Computed values

r2SCAN+rVV10 predicts that Nb on the Ca site in infinite-layer CaCuO$_2$ (site fraction 1/8) (remark: doubtful) has a substitution energy of 0.78 eV. r2SCAN predicts that Li on the Ga site (site 2 of 3) in La$_2$Zn$_3$Ga$_4$Sn (C222) (site fraction 1/12) has a substitution energy of 0.30 eV. MACE-MPA-0 (machine-learned potential) predicts that vanadium on the Nb site (4-fold site) in Nb$_2$W$_2$S$_5$Te$_3$ (Pm) (site fraction 1/4) (remark: doubtful: it includes the strain energy of another functional's geometry) has a substitution energy of 0.59 eV. PBEsol gives Sc on the Cu site in chalcopyrite CuAlSe$_2$ (site fraction 1/8) a substitution energy of 0.40 eV. r2SCAN+D3(BJ)-ATM gives Au substituting for Ru in LaRu2Ga2 (I4/mmm) (1 in 10) a substitution energy of -1.11 eV. LDA gives S on the Te site in Ge$_3$Se$_2$Te (P2$_1$/m) (site fraction 1/8) (remark: doubtful: it includes the strain energy of another functional's geometry) a substitution energy of -0.47 eV. LDA predicts that P on the N site in CsBiN (C2/m) (site fraction 1/8) (remark: doubtful: it includes the strain energy of another functional's geometry) has a substitution energy of 0.47 eV. PBEsol gives Pd on the Rh site in ScRhGa$_5$ (P4/mmm) (site fraction 1/4) a substitution energy of 0.40 eV. HSE06 predicts that Pt on the Fe site (next to 3 Fe and 5 Si) in Fe$_{11}$Si$_5$ (Pm$\bar{3}$m) (site fraction 1/22) (remark: doubtful: the cells may differ in a second way, such as a distortion that only some of them made, so their differences needn't come from the stated change) has a substitution energy of -1.71 eV. GAM predicts that Li on the Al site (site 2 of 2) in rhombohedral Al$_4$C$_3$ (R$\bar{3}$m) (site fraction 1/16) has a substitution energy of 1.00 eV. r2SCAN gives Mn on the Mg site in Mg$_3$Ru$_3$Ga$_2$B (P31m) (site fraction 1/9) a substitution energy of -0.33 eV. r2SCAN+rVV10 gives P on the Sn site in chalcopyrite ZnSnSb$_2$ (site fraction 1/8) (remark: doubtful: it includes the strain energy of another functional's geometry) a substitution energy of 1.11 eV. PBEsol predicts that Ge on the Se site in stannite Cu$_2$CdSnSe$_4$ (site fraction 1/16) has a substitution energy of 1.84 eV. r2SCAN predicts that Sb on the Hg site in CsLiHgTe$_2$ (I$\bar{4}$m2) (site fraction 1/5) has a substitution energy of 1.58 eV. LDA gives Ga on the Y site in YAlN$_2$ (Pna2$_1$) (site fraction 1/8) (remark: doubtful: it includes the strain energy of another functional's geometry) a substitution energy of 2.34 eV. HSE06 predicts that Hf on the Y site in Mg$_4$LaY (F$\bar{4}$3m) (site fraction 1/8) has a substitution energy of 1.65 eV. HSE06 predicts that Cl on the S site in KNa$_2$PO$_3$S (Cm) (site fraction 1/4) has a substitution energy of 0.95 eV. PBEsol gives P on the Te site (next to 2 Cd and 2 Zn) in CdZn$_2$SeTe$_2$ (Cm) (site fraction 1/12) a substitution energy of 1.08 eV. PET-OMat-S+D3(BJ) (machine-learned potential) predicts that Cu on the Cd site (site 2 of 2) in Mg$_3$Cd$_2$HgS$_6$ (Cm) (site fraction 1/6) has a substitution energy of 1.43 eV. PET-OMat-S (machine-learned potential) gives Zn substituting for Fe in MnFeSi2 (P4/mmm) (1 in 8) a substitution energy of 2.30 eV. MACE-MPA-0 (machine-learned potential) gives Hf on the Ti site (site 6 of 6) in Ti$_2$CN (P3m1) (site fraction 1/24) a substitution energy of -0.08 eV. HSE06 gives Ti substituting for Zr in ZrRu3C (Pm-3m) (1 in 8) a substitution energy of 0.76 eV. PBEsol gives Te on the Se site (3-fold site) in Chevrel-phase Mo$_3$Se$_4$ (site fraction 1/16) a substitution energy of 0.53 eV. HSE06 predicts that Zn on the Si site in Hf$_2$IrSi$_2$ (C2/m) (site fraction 1/12) has a substitution energy of 1.15 eV. HSE06 gives Cs substituting for Rb in RbI3 (Pnma) (1 in 8) (remark: doubtful: it includes the strain energy of another functional's geometry) a substitution energy of -0.19 eV. r2SCAN+SOC gives Zr on the Sn site in L12 Ni$_3$Sn (Pm$\bar{3}$m) (site fraction 1/8) a substitution energy of -1.09 eV. PET-MAD-S 1.6 (machine-learned potential) gives Au on the Mg site (site 3 of 3) in Ba$_2$Mg$_4$Sn$_3$Ge (C222) (site fraction 1/12) a substitution energy of -0.17 eV. r2SCAN+SOC gives Ti on the Zr site (next to 4 Hf, 4 Zn and 4 Zr) in HfZr$_4$Zn$_3$ (P4/mmm) (site fraction 1/16) (remark: doubtful: it includes the strain energy of another functional's geometry) a substitution energy of 0.17 eV. PBEsol predicts that Cs on the Ba site in BaCu$_2$O$_2$ (I4$_1$/amd) (site fraction 1/6) (remark: doubtful: it includes the strain energy of another functional's geometry) has a substitution energy of 2.65 eV. r2SCAN+rVV10 predicts that Tl substituting for In in MnPd6In (P4/mmm) (1 in 4) has a substitution energy of 1.00 eV. GAM gives Sn on the Mg site (14-fold site) in Mg$_4$Rh$_2$AuCu (R$\bar{3}$m) (site fraction 1/16) (remark: doubtful: it includes the strain energy of another functional's geometry) a substitution energy of -0.60 eV. PBEsol predicts that Rh substituting for Co (12-fold site) in CrCo5As (P4/mmm) (1 in 20) has a substitution energy of 0.05 eV.